Calculated properties

formula; system; functional; remark; result
(101)-oriented alpha-cristobalite SiO2 with 4.9 Q3 Si-OH surface sites per nm²; band of the antisymmetric N-C stretch of CH3 bonded to N (3 modes per cell) at the reacting site after the step Ge-O-H* + Hf(NMe2)4 → Ge-O-Hf(NMe2)3* + HNMe2 (earlier: GeCl4 binds at O-H and loses Cl as HCl, then H2O replaces the grafted group's Cl with OH, releasing HCl (three times)), cell area 1.6 nm²; GGA-PBEsol; "not checked against measurements; the product may have lower forms; rough, from few k-points"; integrated IR absorption intensity per cell, summed over both in-plane polarisations 130 km/mol
OH-functionalized Si(111) surface with one group bonded to each top-layer Si; "band of the Mo-O stretch of O bonded to Mo and Si (mixed with the Si-O stretch of O bonded to Mo and Si; bend of OH bonded to Si; one mode per cell) at the reacting site after the step O-H* + MoO2Cl2 → O-MoO2Cl* + HCl, cell area 1.2 nm²"; GGA-PBEsol; "not checked against measurements; an idealized termination; the product may have lower forms; rough, from few k-points"; integrated IR absorption intensity per cell, summed over both in-plane polarisations 100 km/mol
amorphous InGaZnO4 surface carrying 6.9 × 10¹⁴ OH/cm²; "band of the bend of OH bonded to two Zn (the lower in wavenumber of 2 such; one mode per cell) at the reacting site after the step O-H* + O-ZnEt* → (O)2Zn* + C2H6 (earlier: ZnEt2 binds at O-H and loses Et as C2H6), cell area 1.2 nm²"; GGA-PBEsol; "not checked against measurements; one small patch, and a learned potential made the glass; the product may have lower forms; less sure, as it couples to atoms that were held; rough, from few k-points"; integrated IR absorption intensity per cell, summed over both in-plane polarisations 170 km/mol
hydroxylated m-HfO2(-111) with 2.3 terminal and 2.3 bridging OH groups per nm²; band of the O-H stretch of hydrogen-bonded OH bonded to two Hf (2 modes per cell) at the reacting site before the step O-H* + ZrCl4 → O-ZrCl3* + HCl, cell area 1.3 nm²; r2SCAN+rVV10; not checked against measurements; infrared band strength per cell for out-of-plane polarisation 75 km/mol
amorphous Si3N4 with 4.3 NH2/nm² and 4.3 NH/nm²; band of the bend of NH bonded to Hf and Si (one mode per cell) at the reacting site after the step N-H* + Hf(NMe2)4 → N-Hf(NMe2)3* + HNMe2, cell area 1.2 nm²; GGA-PBEsol; "not checked against measurements; one small patch, and a learned potential made the glass; the product may have lower forms; rough, from few k-points"; integrated IR absorption intensity per cell, summed over both in-plane polarisations 320 km/mol
clean Ge(001)-2×1; "band of the twist of SiH2 bonded to Ge and Si (mixed with the rock of SiH3 bonded to Si; wag of SiH2 bonded to Ge and Si; one mode per cell) at the reacting site after the step Si2H6(g) → Si2H5* + H* (at neighbouring atoms of two dimers in one row (bare Ge and bare Ge)), 2.6 nm² cell"; r2SCAN+rVV10; "not checked against measurements; the product may have lower forms"; infrared band strength per cell for out-of-plane polarisation 6.4 km/mol